When the transition state of the gas-phase ligand exchange Si(CH3)3(N(CH3)2) + Al(CH3)3 → Si(CH3)4 + Al(N(CH3)2)(CH3)2 (singlet path) is calculated with ωB97X-D3(BJ), the d(Si–N) of the breaking bond is 2.08 Å, the MBO(Si–N) for the breaking bond is 0.54, the d(Al–C) of the breaking bond is 2.12 Å, the MBO(Al–C) for the breaking bond is 0.56, the Si-C distance (forming bond) is 2.22 Å and the Mayer bond order of the developing silicon–carbon bond is 0.59.

We ran optB88-vdW on rev-vdW-DF2 geometries on an ordered monolayer of the phosphonic acid C8H19O3P (R-PO(OH)2 → RPO3H* + H*, R = octyl, H* on a surface anion) on clean monoclinic HfO2(-111) (2.29 molecules per nm², 1 per cell) (remark: not checked against measurements; protons moved, so the layer isn't quite the equation's product) and found that its average reaction energy per adsorbate (uncoated surface and gas as reference, negative = favourable) is -4.41 eV.

We ran LAK on r2SCAN geometries on an O atom (bonded to 1 In, 1 Ga and 2 Zn; 3.51 Å from the defect) at an O vacancy (charge 0; the missing O was bonded to 2 Ga and 2 Zn; nearest metals Ga at 1.5 Å, Zn at 1.8 Å, Zn at 1.9 Å, Ga at 2.4 Å and Zn at 3.5 Å) in non-crystalline InGaZnO4 formed by cooling at 3 kelvin per picosecond (remark: such values missed their lab check; a learned potential made the glass) and found that its nuclear quadrupole coupling constant C_Q of ¹⁷O is 2.43 MHz.

We ran PBEsol (partly with r2SCAN force constants) + T-matrix and Boltzmann transport on P on the Si site in zinc blende GeSi (ordered model, charge +1, no free-carrier scattering, 1e20 defects/cm³) (remark: the same calculation in r2SCAN missed its lab check on dopants that give free carriers; the real, disordered material conducts heat much less well) and found that its loss of lattice thermal conductivity (LTC) at 300 K is 8.5 % and its increase in inverse thermal conductivity at 300 K is 0.85 m K/kW.